RbAgTiF6 (P312, #149) was studied in r2SCAN, where its electron DOS effective mass equals 18 m_0, its effective conduction band density of states (300 K) equals 1.8e+21 per cm³, its CB1–CB2 separation equals 0.05 eV, its effective mass of a hole (m*h) equals 39 m_0, its hole DOS effective mass equals 33 m_0 and its effective density of states in the valence band at 300 K equals 4.8e+21 per cm³.
Within r2SCAN, CeScO2Se (P4mm, #99) is found to have an electron DOS effective mass of 4.2 m_0, an effective conduction band density of states (300 K) of 2.1e+20 per cm³, an E(next same-spin CB) − E(lowest CB) of 0.01 eV, an effective mass of a hole (m*h) of 42 m_0, a hole DOS effective mass of 23 m_0 and an effective density of states in the valence band at 300 K of 2.8e+21 per cm³.
Within r2SCAN, BaAg(SO4)2 (C2/m) is found to have an electron DOS effective mass of 12 m_0, an effective conduction band density of states (300 K) of 1e+21 per cm³, an E(next same-spin CB) − E(lowest CB) of 4.30 eV, an effective mass of a hole (m*h) of 9.0 m_0, a hole DOS effective mass of 9.6 m_0 and an effective density of states in the valence band at 300 K of 7.5e+20 per cm³.
Within r2SCAN+rVV10, KTl2GaI4 (P2/m, #10) is found to have an electron DOS effective mass of 0.41 m_0, an effective conduction band density of states (300 K) of 6.6e+18 per cm³, a CB1–CB2 separation of 0.20 eV, an effective mass of a hole (m*h) of 0.39 m_0, a hole DOS effective mass of 0.53 m_0 and an effective density of states in the valence band at 300 K of 9.7e+18 per cm³.
Rh2O3(II)-type In2O3 was studied in r2SCAN, where its electron DOS effective mass equals 0.18 m_0, its effective conduction band density of states (300 K) equals 1.9e+18 per cm³, its CB1–CB2 separation equals 3.71 eV, its effective mass of a hole (m*h) equals 4.7 m_0, its hole DOS effective mass equals 12 m_0 and its effective density of states in the valence band at 300 K equals 9.9e+20 per cm³.
PbBi2Po2S2 (R-3m, #166) was studied in r2SCAN+rVV10, where its electron DOS effective mass equals 0.082 m_0, its effective conduction band density of states (300 K) equals 5.9e+17 per cm³, its CB1–CB2 separation equals 1.00 eV, its effective mass of a hole (m*h) equals 0.17 m_0, its hole DOS effective mass equals 0.15 m_0 and its effective density of states in the valence band at 300 K equals 1.5e+18 per cm³.
Na2TlNpS4 (P2/m) was studied in r2SCAN, where its electron DOS effective mass equals 3.5 m_0, its effective conduction band density of states (300 K) equals 1.7e+20 per cm³, its E(next same-spin CB) − E(lowest CB) equals 0.03 eV, its effective mass of a hole (m*h) equals 1.1 m_0, its hole DOS effective mass equals 1.5 m_0 and its effective density of states in the valence band at 300 K equals 4.5e+19 per cm³.
Within r2SCAN+rVV10, AcPtBr (P-3m1, #164) is found to have an electron DOS effective mass of 2.6 m_0, an effective conduction band density of states (300 K) of 1.1e+20 per cm³, a CB1–CB2 separation of 0.20 eV, an effective mass of a hole (m*h) of 1.5 m_0, a hole DOS effective mass of 8.0 m_0 and an effective density of states in the valence band at 300 K of 5.7e+20 per cm³.
Within r2SCAN+U, Mn2(SO4)(OH)2 (C2/c) is found to have an electron DOS effective mass of 0.49 m_0, an effective conduction band density of states (300 K) of 8.6e+18 per cm³, an E(next same-spin CB) − E(lowest CB) of 1.01 eV, an effective mass of a hole (m*h) of 6.6 m_0, a hole DOS effective mass of 7.7 m_0 and an effective density of states in the valence band at 300 K of 5.4e+20 per cm³.
Within r2SCAN+rVV10, UP2S6 (P42/m) is found to have an electron DOS effective mass of 4.4 m_0, an effective conduction band density of states (300 K) of 2.3e+20 per cm³, an E(next same-spin CB) − E(lowest CB) of 0.00 eV, a separation between Ec↑ and Ec↓ of 0.92 eV, an effective mass of a hole (m*h) of 4.7 m_0 and a hole DOS effective mass of 2.8 m_0.
Within r2SCAN, Cd4SeF6 (R-3m) is found to have an electron DOS effective mass of 0.23 m_0, an effective conduction band density of states (300 K) of 2.8e+18 per cm³, a CB1–CB2 separation of 1.57 eV, an effective mass of a hole (m*h) of 1.3 m_0, a hole DOS effective mass of 3.2 m_0 and an effective density of states in the valence band at 300 K of 1.4e+20 per cm³.
Within r2SCAN, TlGaP2S7 (C2) is found to have an electron DOS effective mass of 1.3 m_0, an effective conduction band density of states (300 K) of 3.9e+19 per cm³, a CB1–CB2 separation of 0.70 eV, an effective mass of a hole (m*h) of 1.6 m_0, a hole DOS effective mass of 2.5 m_0 and an effective density of states in the valence band at 300 K of 9.8e+19 per cm³.